First-principles data

GaInO3 [No. 148], -0.8% uniaxial strain along [1-100]
functional: DFT-PBE
remark: doubtful
hole mass (harmonic mean over directions): 1.693 m_e
uniaxial stress, positive in tension: -1.646 GPa

Cd6Se5Te [No. 146]
functional: r2SCAN+D3(BJ)
hole mass (harmonic mean over directions): 0.276 m_e

cotunnite-type barium dichloride
functional: DFT-PBE
hole mass (harmonic mean over directions): 1.360 m_e

Ge7Si5 [No. 156]
functional: DFT (r2SCAN)
hole mass (harmonic mean over directions): 0.122 m_e

Tl3AsSe3 [R3m], -2% biaxial strain in the (10-10) plane
functional: WC
hole mass (harmonic mean over directions): 0.450 m_e
energy relative to the unstrained cell: 2.782 meV/atom
mean in-plane stress, positive in tension: -0.846 GPa

ordered Sc0.6In0.4N [No. 139]
functional: DFT-PBEsol
remark: doubtful: the gap is so narrow that the bands may be inverted
hole mass (harmonic mean over directions): 0.476 m_e

GaK2BO4 [No. 216]
functional: MS2
remark: doubtful
hole mass (harmonic mean over directions): 2.135 m_e

rock-salt potassium bromide [No. 225], at 2 GPa
functional: DFT-PBE
hole mass (harmonic mean over directions): 1.185 m_e

Zn8S7Se [P3m1]
functional: DFT-PBEsol
hole mass (harmonic mean over directions): 0.422 m_e

Zn5MgO6 [No. 156], -2% biaxial strain in the (0001) plane
functional: DFT-PBEsol
hole mass (harmonic mean over directions): 0.589 m_e
energy relative to the unstrained cell: 6.756 meV/atom
mean in-plane stress, positive in tension: -4.439 GPa

ZnSiS3 [No. 9], +1.5% uniaxial strain along [001]
functional: DFT-PBE
remark: doubtful
hole mass (harmonic mean over directions): 1.514 m_e

AlScY2O6 [No. 87], at 4 GPa
functional: DFT (r2SCAN)
remark: doubtful
hole mass (harmonic mean over directions): 1.087 m_e

Hf2CaSrO6 [No. 121]
functional: DFT-PBEsol
hole mass (harmonic mean over directions): 0.937 m_e

Ti3GeO8 [No. 65], -2.4% biaxial strain in the (010) plane
functional: GFN1-xTB (tight binding)
hole mass (harmonic mean over directions): 1.157 m_e
energy relative to the unstrained cell: 14.88 meV/atom
mean in-plane stress, positive in tension: -11.24 GPa

ordered SnSe0.75S1.25 [No. 8]
functional: DFT (LDA)
remark: doubtful
hole mass (harmonic mean over directions): 0.583 m_e

K2As4S7 [C2/c]
functional: DFT (r2SCAN)
hole mass (harmonic mean over directions): 1.572 m_e

Hf2PbSnO6 [No. 38]
functional: DFT-PBEsol
hole mass (harmonic mean over directions): 0.503 m_e

ordered Hf0.75Zr0.25S2 [No. 115], on the lattice of Hf3TiS8
functional: DFT-PBE
hole mass (harmonic mean over directions): 0.372 m_e

AlScLa2O6 [No. 123]
functional: DFT-PBEsol
hole mass (harmonic mean over directions): 0.742 m_e
shear modulus (Hill average): 70.29 GPa
Young's modulus (Hill average): 187.3 GPa
elastic constant C11: 358.2 GPa
elastic constant C12: 97.14 GPa

Sn3GeSi2N8 [No. 5], +1.6% uniaxial strain along [010]
functional: DFT-PBE
hole mass (harmonic mean over directions): 1.587 m_e
energy relative to the unstrained cell: 1.112 meV/atom
uniaxial stress, positive in tension: 1.817 GPa

Al5P2As2Sb [No. 119], on the lattice of Ga5P2As2Sb
functional: SCAN
remark: doubtful
hole mass (harmonic mean over directions): 0.407 m_e

VTa3S10 [No. 38]
functional: DFT (r2SCAN)
remark: doubtful
hole mass (harmonic mean over directions): 0.779 m_e

ZnBeTe2 [No. 156]
functional: GLLB-SC
hole mass (harmonic mean over directions): 0.334 m_e

AlInCdO4 [No. 160], +1.5% biaxial strain in the (0001) plane, other dimensions held
functional: LAK
remark: doubtful
hole mass (harmonic mean over directions): 3.697 m_e